Computed values

1. Mn2FeCo (Pmm2), Cu substituting for Fe, 1 in 8: DFT-LDA N(E) within ~0.4 eV of E_F 1.213 states/eV per atom
2. Ta3TeI7 (P63mc): HISS+SOC theoretical lowest direct bandgap 1.370 eV, directionally averaged hole effective mass (harmonic mean) 1.306 m0
3. Y3Cu2AgAl3 (P-6): vdW-DF3-opt1 theoretical VBM–CBM gap 0.00 eV
4. ordered Hf4.5Ti1.5Ga2N (I4mm): PET-OMAD-S (machine-learned potential) enthalpy of formation -0.66 eV/atom
5. τ4-FeAl3Si2 (Pbcn), Zn at the Fe position, 1 in 4: DFT (PBEsol) substitutional energy 3.27 eV
6. VWGe4(110) (C2/m), 6.1 Å film: PET-MAD-S 1.6 (machine-learned potential) surface energy 1.53 J/m²
7. Cu2Ga2SeTe3 (C2), Pb substituting for Ga, 1 in 8: HSE06 hybrid DFT substitutional energy 1.46 eV
8. NbRh2Cu (P4/mmm), neutral B interstitial, 32-atom cell, from the pure elements: r2SCAN+SOC formation energy E_f 1.14 eV
9. NaZr2VF11 (C2/m), S at the F position (site 4 of 5), 1 in 22: r2SCAN+rVV10 theoretical largest eigenvalue gap in the neighborhood of the Fermi level 2.066 eV, theoretical HOMO-LUMO gap 0.000 eV
10. Ga2AlAsSe3(010) (Cm), 3.9 Å film: r2SCAN meta-GGA conduction band minimum below the vacuum level 3.32 eV
11. Cs2Ge3Te5(010) (C2/m), 8.7 Å film: DFT (PBEsol) ionization potential 4.21 eV
12. Hf4Ir3Zn (I4/mmm), neutral interstitial B, 32-atom cell: MGGAC N(E) within ~0.4 eV of E_F 0.507 states/eV per atom